DFT results

Compound; Symmetry; System; Theory; Remark; Result
BaSrAuAg; F-43m; -; DFT-HSE06; -; "elastic constant C44 12.96 GPa; Poisson's ratio (Voigt–Reuss–Hill average) 0.295; polycrystalline P-wave velocity 2.606 km/s; polycrystalline shear wave velocity 1.404 km/s; Debye temperature from elastic constants 147.6 K"
RuIn2; Fddd; -; DFT-r2SCAN; -; enthalpy of formation -0.02 eV per atom
monoclinic lithium sodium zinc sulfide LiNaZnS2; C2/c; -; SevenNet-0 (machine-learned potential); -; enthalpy of formation -1.01 eV per atom
hexagonal Ru-Cu compound Ru5Cu3; P-6m2; at the lattice parameters of Ru5Pt3; DFT-r2SCAN; -; electrical resistivity at 300 K 18.3 μΩ cm
monoclinic cesium potassium tin oxide CsKSn2O3; C2; at the lattice parameters of CsKPb2O3; DFT-r2SCAN; -; ε(0) 10.1
rhombohedral ordered Ga0.6Al0.4As0.8Sb0.2; R3m; -; DFT-HSE06; -; "calculated direct band gap 0.675 eV; hole effective mass mh* harmonically averaged over directions 0.191 m_e"
Ca3GaN3; P4/mmm; -; MS0; -; average volume per atom 16.4 Å^3/atom
TaNbNi; P4/nmm; -; optPBE-vdW; -; electronic density of states near the Fermi level (within about 0.4 eV) 0.881 states/eV per atom
tetragonal W-Pt-Ni compound WPt2Ni; I4/mmm; at the lattice parameters of WRu2Ni; DFT-HSE06; -; lowest zone-centre optic mode frequency (negative when imaginary) 134.2 cm^-1
monoclinic ordered Ta0.25Nb0.75AsO; Cm; -; DFT-PBEsol; without LO-TO splitting; maximum zone-center phonon frequency (no LO-TO splitting) 777 cm^-1
tetragonal W-Ta compound W3Ta; P4/mmm; -; DFT-r2SCAN; -; "ρ 18.57 g/cc; average nearest-neighbour interatomic distance 2.771 Å; unit cell dimension a 4.524 Å; lattice parameter c 3.200 Å; average distance from the Ta site to its 8 nearest neighbors 2.771 Å"
Rb2Li3I5; C2/m; -; DFT-r2SCAN; -; "hole effective mass mh* harmonically averaged over directions 1.012 m_e; arithmetic mean of the Voigt and Reuss shear moduli 6.83 GPa; VRH Young's modulus 17.38 GPa; highest Γ-point phonon frequency of the simulation cell 303.4 cm^-1; Poisson's ratio (Voigt–Reuss–Hill average) 0.273; polycrystalline P-wave velocity 2.423 km/s"
trigonal ordered Mg0.5Zn0.5S0.25Se0.75; P3m1; uniaxial strain ∥ [11-20]: -2%; DFT-r2SCAN; -; calculated E_gap 2.10 eV
rhombohedral Ta-V-Fe compound Ta2V3Fe; R-3m; -; DFT-PBEsol; -; "elastic constant C33 360.2 GPa; elastic constant C44 98.71 GPa; Poisson's ratio (Voigt–Reuss–Hill average) 0.324; polycrystalline P-wave velocity 5.614 km/s; polycrystalline shear wave velocity 2.867 km/s; Debye temperature from elastic constants 396.3 K"
cubic Mg-Zn-Ga compound MgZnGa; F-43m; -; r2SCAN+rVV10; -; enthalpy of formation -0.07 eV per atom
tetragonal La-Au-Ga compound LaAuGa6; P4/mmm; -; DFT-PBEsol; -; electrical resistivity at 300 K 19.6 μΩ cm